DFT results

The (11-20) surface of MgGeN2 in P3m1 (9.6 Å film) was studied in SevenNet-0 (machine-learned potential), where its surface energy per unit area equals 1.0 J m⁻².

The (11-20) surface of wurtzite AlP in P63mc (9.7 Å film) was studied in optB86b-vdW, where its EA equals 4.1 eV.

Within PET-OMat-S (machine-learned potential), the (112̄0) ScVC₂ surface in R3̄m (thickness t = 6.1 Å) is found to have a surface energy per unit area of 2.2 J m⁻².

the (100) InCu₃O₂ surface in P2 (thickness t = 9.1 Å) was studied in PBE+U (remark: doubtful: it includes the strain energy of another functional's geometry), where its surface energy per unit area equals 0.5 J m⁻².

Within PBEsol, the (10-10) surface of TiCoSi in P-62m (5.2 Å film) is found to have a work function φ of 3.8 eV.

Within rev-vdW-DF2, an ultrathin sheet of Al₈Te₂Se₃S₃ in Cm (1-layer-thick film) (remark: doubtful) is found to have a VBM depth below vacuum of 5.4 eV.

2H-MoS2 in P63/mmc was studied in HSE06@PBE, where its theoretical max. energy gap near E_F equals 1.298 eV and its theoretical occupied-unoccupied gap equals 1.298 eV.

Fe₂PtPd in Pmmm was studied in PBE, where its magnetic moment per atom equals 1.6 Bohr magnetons per atom.

Within HSEsol, an ultrathin sheet of CrNbSe₄ is found to have a magnetic moment per atom of 0.5 Bohr magnetons per atom.

Within PBE, ScAlN₂ in R3̄m is found to have a theoretical max. energy gap near E_F of 0.779 eV and a theoretical occupied-unoccupied gap of 0.779 eV.

An ultrathin sheet of SnSSe in Cm (2 layers thick) was studied in PBE+D3(BJ) (remark: doubtful), where its effective mass of electrons equals 0.34 m_0.

An As atom occupying a Ge lattice site (As_Ge) (next to 4 Si) in SiGe in P3̄m1 (site fraction 1/16) was studied in LDA (remark: doubtful), where its M_tot per cell equals 0.001 μ_B and its highest spin moment of any atom equals 0.000 μ_B.